First-principles data

1. MnTiN₂ (No. 122): hybrid DFT (HSE06) calculated band gap E_g 1.75 eV